ScNbAs2 (space group P-6m2) / DFT-HSE06 / calculated bandgap 0.00 eV
Sb2Se2Te (space group #160) / PET-OMAD-S (machine-learned potential) (remark: doubtful: it includes the strain energy of another functional's geometry) / ΔHf -0.22 eV/atom
Ge6O (space group #162) / LDA (VWN) / N(E) within ~0.2 eV of EF 0.502 states/eV per atom
ordered W0.75Mo0.25Si2 (space group #10), -1.2% (010) biaxial strain / MACE-MPA-0 (machine-learned potential) / strain energy Es 8.725 meV per atom / mean in-plane stress σ∥ (positive = tensile) -8.820 GPa
Pb2Cu5O6 (space group #162) / SevenNet-0 (machine-learned potential) / atomic volume 13.9 Å3/atom
InSn2Cu7Ag2 (space group #156) / DFT-PBE / N(E) within ~0.4 eV of EF 0.248 states/eV per atom
2H-WTe2 (space group P63/mmc) / PBEsol0 / calculated bandgap 1.91 eV [experimental value: WTe2 (1T'): band gap = 0.06 eV (monolayer, film, epitaxial, approximate, spin-orbit gap, STS and ARPES)]
MoP (space group #194), initial space group P63/mmc / TPSS / N(E) within ~0.4 eV of EF 0.409 states/eV per atom
Ca2NH (space group #164), ε_[0001] = -1%, uniaxial / DFT-PBEsol / strain energy Es 0.640 meV per atom / uniaxial normal stress (compression negative) -1.108 GPa
CaCdF4 (space group P4/mmm) / DFT-PBEsol / hole conductivity effective mass (directional harmonic mean) 1.957 m_0
ZnCd2Pt (space group #123), ε = +2% along [001], all other strain components zero / optB88-vdW / calculated bandgap 0.00 eV
Co3CsF10 (space group #28) / PBE+U / net spin moment 0.00 μ_B/atom